Simulation summary

According to r2SCAN shifted to the HSE06 gap, LiMgInCl6 [P-31c] has a zero-frequency electronic refractive index of 1.77, a high-frequency relative permittivity of 3.13, an index of refraction n for 589 nm light of 1.80, a long-wavelength Δn of 0.018, an optical anisotropy Δn (589 nm) of 0.020 and an Abbe number Vd of 39.

According to r2SCAN meta-GGA, tetragonal Sr2CaLa [P4mm] has a Sr 4d projected DOS at the Fermi level (states/eV per Sr atom) of 0.41, a Ca 3d projected DOS at the Fermi level (states/eV per Ca atom) of 0.37, a La 5d projected DOS at the Fermi level (states/eV per La atom) of 1.26 and a La 4f projected DOS at the Fermi level (states/eV per La atom) of 0.071.

According to r2SCAN meta-GGA, monoclinic CuAlGe2S6 [C2/c] has a ΔHf of -0.5 eV per atom.

At the r2SCAN meta-GGA level, orthorhombic SrGaSi [Pmmm] shows a ΔHf of -0.6 eV per atom.

According to r2SCAN meta-GGA, cubic TiNiPtIn [F-43m] has a D(EF) of 0.82 per eV per atom.

At the r2SCAN+U level, monoclinic Ca3UTi4O12 [Pm] shows a U local moment of 2.19 Bohr magnetons.

At the r2SCAN meta-GGA level, orthorhombic Na2Zn2Si2O7 [Ama2] shows a convex hull distance ΔE_hull of 0.0 meV atom⁻¹, an E_coh of 5.05 eV per atom and a theoretical density of 3.59 g/cc.

At the r2SCAN+rVV10 level, trigonal Ge2Sb2Se5 [P-3m1] shows an average volume of germanium atoms by Bader partitioning of 18.0 Å3, an average volume of antimony atoms by Bader partitioning of 22.3 Å3 and an average volume of selenium atoms by Bader partitioning of 28.6 Å3.

At the r2SCAN meta-GGA level, orthorhombic V3Zn [Cmmm] shows an elastic tensor component C44 of 56.5 GPa, an elastic tensor component C55 of 70.8 GPa and an elastic tensor component C66 of 26.9 GPa.

At the r2SCAN meta-GGA level, rhombohedral YMgPt4Al2 [R-3m] shows a real permittivity ε′ at 633 nm of -13 and an Im(ε) at 633 nm of 19.

At the r2SCAN+U+rVV10 level, monoclinic CsLaCoCl6 [C2] shows a hole effective mass mh* at 11° from the (001) normal of 8.9 m0, a b-axis hole mass mh,b of 13 m0 and an effective hole mass along a direction 11° from the a axis of 18 m0.

At the r2SCAN meta-GGA level, monoclinic Y6C2S [C2/m] shows an average volume of yttrium atoms by Bader partitioning of 23.3 Å3, an average volume of carbon atoms by Bader partitioning of 21.9 Å3 and an average volume of sulfur atoms by Bader partitioning of 27.0 Å3.

At the HSE06 hybrid DFT level, monoclinic Sr3TaO6 [P2_1/c] shows a size of the largest magnetic moment inside any oxygen atomic sphere of 0.26 Bohr magnetons.

According to r2SCAN meta-GGA, NaAcCd2O4 [I4/mmm] has a ΔHf of -2.0 eV per atom.

At the r2SCAN+rVV10 level, hexagonal NiIn6Bi2 [P-62m] shows an electronic density of states N(EF) with SO coupling of 0.42 per eV per atom.

At the r2SCAN meta-GGA level, trigonal Pd2InGa2 [P-3m1] shows an average volume of palladium atoms by Bader partitioning of 19.2 Å3, an average volume of indium atoms by Bader partitioning of 17.7 Å3 and an average volume of gallium atoms by Bader partitioning of 16.4 Å3.

According to r2SCAN meta-GGA, CaYAg4 [Cmmm] has an imaginary part of the interband dielectric function at 0.5 eV of 18, an imaginary part of the interband dielectric function at 0.75 eV of 16, an imaginary part of the interband dielectric function at 1 eV of 15, an imaginary part of the interband dielectric function at 1.25 eV of 20, an imaginary part of the interband dielectric function at 1.5 eV of 20 and an imaginary part of the interband dielectric function at 2 eV of 13.

According to r2SCAN meta-GGA, tetragonal LiYAsH [P4/nmm] has a number of electrons in occupied 4d states per Y atom of 1.9, a number of electrons in occupied 4s states per As atom of 1.6, an occupied As 4s band center relative to the valence band maximum of -10.10 eV, a number of electrons in occupied 4p states per As atom of 4.3, an occupied As 4p band center relative to the valence band maximum of -1.92 eV and a number of electrons in occupied 1s states per H atom of 1.2.

According to r2SCAN meta-GGA, tetragonal Ti4ZnAl11 [P4mm] has a D(EF) of 0.30 per eV per atom.

At the r2SCAN meta-GGA level, ScHfNiRh [F-43m] shows a minimum hafnium–nickel bond distance d_min of 2.77 Å, a minimum hafnium–rhodium bond distance d_min of 2.77 Å and a minimum scandium–nickel bond distance d_min of 2.77 Å.

At the r2SCAN meta-GGA level, triclinic Ba10YBi9O30 [P-1] shows an average volume of barium atoms by Bader partitioning of 23.8 Å3, an average volume of yttrium atoms by Bader partitioning of 12.2 Å3, an average volume of bismuth atoms by Bader partitioning of 14.2 Å3 and an average volume of oxygen atoms by Bader partitioning of 14.8 Å3.

At the r2SCAN meta-GGA level, Ag7Al3 [Pm] shows an Ag 4d projected DOS at the Fermi level (states/eV per Ag atom) of 0.048 and an Al 3p projected DOS at the Fermi level (states/eV per Al atom) of 0.36.

At the r2SCAN+rVV10 level, rhombohedral NbS2 [R-3m] shows an unscreened Drude plasma energy of 4.40 eV, a lowest unscreened intraband plasma energy over electric-field directions of 1.34 eV, a first (lowest) plasmon energy of 21.37 eV, a localised surface plasmon Q factor (−ε1/ε2) for 633 nm light of 0.14, a solar absorptance of an opaque sample of 56 % and a visible transmittance T_vis at a film thickness of 10 nm of 66 %.

According to r2SCAN meta-GGA, monoclinic La2Mg2Ru [C2/c] has an imaginary part of the interband dielectric function at 0.5 eV of 80, an imaginary part of the interband dielectric function at 0.75 eV of 46, an imaginary part of the interband dielectric function at 1 eV of 32, an imaginary part of the interband dielectric function at 1.25 eV of 27, an imaginary part of the interband dielectric function at 1.5 eV of 21 and an imaginary part of the interband dielectric function at 2 eV of 19.